When ordered CuGa2S3I0.5Br0.5 (P1) is calculated with PET-OMAD-S (machine-learned potential), the E_form is -0.64 eV per atom.
When the Ti3Pd2(101) surface (P4/mmm) (8.4 Å thick film) is calculated with PET-OMat-S (machine-learned potential), the surface energy is 1.84 J m⁻².